Within DD-PBE0 on HSE06 geometries, Fe on Al's site in α-Al2O3 [R-3c] (charge +1, spin 1, about C1 symmetry, nucleus: Fe with 6 O at 1.84 to 1.92 Å, part of the defect and with the most spin) (remark: transition-metal guests' couplings missed their lab check; the orbital term is left out, and may be large) is found to have a ⁵⁷Fe Fermi contact coupling of -14.5 MHz and an anisotropic ⁵⁷Fe hyperfine coupling constant b (A∥ = a + 2b) of 13.2 MHz.